First-principles data

r²SCAN+rVV10 gives Sn2SiPTe2 (space group P-4m2, no. 115) a volume per atom of 24.8 Å^3/atom. r²SCAN+D3(BJ) gives BiSeBr (space group P2_1/m, no. 11) a volume per atom of 32.0 Å^3/atom. DFT (LDA) predicts that ZnMoN2 (space group P63mc) has a volume per atom of 10.1 Å^3/atom. DFT-PBEsol predicts that ZnPtF6 (space group P-31c, no. 163) has a ρ of 6.351 g cm⁻³, an average nearest-neighbour interatomic distance of 1.957 angstrom, an a-axis lattice constant of 4.937 angstrom, a c of 9.277 angstrom and a mean bond length between the Pt site and its 6 nearest neighbours of 1.947 angstrom. Experimentally, ZnPtF6 (LiSbF6 type, R-3) has a density of 6.31 g/cm³ (powder). DFT-HSE06 predicts that CsIF (space group I4/mmm, no. 139) has a volume per atom of 35.1 Å^3/atom. DFT-PBEsol gives Rh2Al2Sn (space group P-3m1, no. 164) an electronic density of states near the Fermi level (within about 0.2 eV) of 0.436 states/eV per atom, a G_Hill of 63.72 GPa, an aggregate Young's modulus Y (VRH) of 168.4 GPa, a single-crystal elastic constant C11 of 253.6 GPa, a single-crystal elastic constant C12 of 108.5 GPa and a single-crystal elastic constant C13 of 108.5 GPa. r²SCAN+rVV10 gives SiTe (space group Cmc2_1, no. 36) (+1.5% uniaxial strain along [001]) a directional harmonic mean hole mass ⟨1/mh*⟩⁻¹ of 0.390 m₀, an E_strain of 1.933 meV atom⁻¹ and a uniaxial stress (tension positive) of 1.430 GPa. DFT-r2SCAN predicts that HfTa2C (space group Cmmm, no. 65) (+2% uniaxial strain along [100]) has a d_max from Ta to its first coordination shell of 2.137 angstrom and an average Poisson strain of -0.392 %. PET-OMAD-S (machine-learned potential) gives BiNiO3 (space group R3c) (+1% uniaxial strain along [0001]) an E_strain of 0.415 meV atom⁻¹ and a uniaxial stress (tension positive) of 1.267 GPa. LAK predicts that NbPtAg3Pd (space group P1) (remark: doubtful: it includes the strain energy of another functional's geometry) has a formation enthalpy of 0.01 eV/atom. PBEsol+U gives Zn6S5Se (space group P31m) a calculated minimum direct band gap of 2.350 eV. rev-vdW-DF2 predicts that AuCuBi2O2S2 (space group P-4m2, no. 115) (remark: without LO-TO splitting) has an ω_max(Γ) of 429 cm-1. vdW-DF gives BaLa2FeS5 (space group I4/mcm, no. 140) (spins alternating (101) planes) a largest local magnetic moment (spin contribution) of 3.103 μ_B. rMS-RPBEl gives Sc5SiS4 (space group I4/m, no. 87) an electronic density of states near the Fermi level (within about 0.2 eV) of 0.393 states/eV per atom. vdW-DF3-opt2 gives Ba2SrBr6 (space group P-62m, no. 189) a directional harmonic mean hole mass ⟨1/mh*⟩⁻¹ of 0.962 m₀, a G_Hill of 15.64 GPa, an aggregate Young's modulus Y (VRH) of 40.69 GPa, a single-crystal elastic constant C11 of 55.32 GPa and a single-crystal elastic constant C12 of 27.65 GPa. DFT-PBEsol gives Gd2S3-type Y2O3 (-3% uniaxial strain along [010]) an E_strain of 11.34 meV atom⁻¹ and a uniaxial stress (tension positive) of -9.615 GPa.